Calculations on the recoil ejection of HfCl from the surface of reconstructed clean m-HfO2(001) surface, subsequently with O exchanged for 2 Cl (2.8 per nm²) (outward normal kick, whole HfCl moiety, anchored by 3 Hf-O and 1 Hf-Cl bonds, Hf 2.27 Å below the highest atom, 1.06 nm² cell, 0 K) with HSE06 on r2SCAN geometries (remark: not checked against measurements) yield a frozen-atom removal energy (to take neutral HfCl far away with every atom frozen) of 18.37 eV. With PBEsol, we obtain for the band of the Si-N stretch of NH2 bonded to Si (mixed with the motion of the slab's own bonds; 7 modes per cell) at the reacting site before the step N-H* + HfCl4 → N-HfCl3* + HCl on NH2-terminated α-cristobalite SiO2(101) (4.9 NH2/nm²) (in-plane cell area of 1.6 nm²) (remark: such values missed their lab check in r2SCAN+rVV10; one of several forms of this termination) a harmonic wavenumber (intensity-weighted mean) of 878 cm-1.